Simulation summary

Compound & Space group & System & Method & Remark & Energy of substitution [eV] \\
\hline
CdHg2SeO6 & P-1 & Cl substituting for O (site 1 of 6), 1 in 24 & GGA-PBEsol & - & 1.56 \\
1T-HfTe2 & P-3m1 & Zn substituting for Hf, 1 in 9 & rVV10 & - & 2.60 \\
Bi₉La₂Sr & P4/mmm, no. 123 & Ge_{Bi} (site 2 of 4), substitution level 1/18 & r2SCAN+SOC & doubtful: it includes the strain energy of another functional's geometry & 0.54 \\
ordered TlOCl₀.₅Br₀.₅ & Pmm2, no. 25 & Te_{Br}, substitution level 1/4 & rVV10 & - & 1.78 \\
BaAu4Bi & F-43m & Ag substituting for Au, 1 in 16 & GGA-PBEsol & - & 0.12 \\
anti-Ruddlesden–Popper Bi₂Ca₄O & - & As_{Bi}, substitution level 1/10 & PET-OMat-S (machine-learned potential) & - & -0.68 \\
Zn₂Pt₇Ca₃ & C2/m, no. 12 & Al_{Zn}, substitution level 1/6 & HSE06 hybrid DFT & doubtful: it includes the strain energy of another functional's geometry & -1.12 \\
TiW₃Ta₂C₆ & P4mm, no. 99 & N_{C} (next to 4 Ta and 2 W), substitution level 1/24 & PET-MAD-S 1.6 (machine-learned potential) & - & -0.74 \\
GaSc₂Y₂N₅ & R3̄m, no. 166 & In_{Sc}, substitution level 1/6 & PET-OMat-S (machine-learned potential) & - & 4.50 \\
Ga₂InB₂P₅ & R3m, no. 160 & Ge_{P} (site 5 of 5), substitution level 1/15 & r2SCAN meta-GGA & - & 1.55 \\
PbCuLuSe₃ & Cmcm, no. 63 & Cd_{Lu}, substitution level 1/6 & r2SCAN meta-GGA & - & 4.42 \\
Al₂In₂N₃Sb & Pm, no. 6 & C_{N} (site 3 of 6), substitution level 1/12 & MACE-MPA-0 (machine-learned potential) & - & 2.11 \\
HgIn₄Te₃ & P2/c, no. 13 & As_{Te} (site 2 of 3), substitution level 1/12 & r2SCAN meta-GGA & - & 0.58 \\
Al₂Co & P4/mmm, no. 123 & Cd_{Al}, substitution level 1/16 & HSE06 hybrid DFT & - & 1.31 \\
GaIn₂P₃ & P2₁, no. 4 & Zn_{Ga}, substitution level 1/4 & r2SCAN meta-GGA & - & 0.95 \\
Ga3AlAs4 & R3m & Pb substituting for Al (site 2 of 2), 1 in 6 & r2SCAN meta-GGA & - & 2.31 \\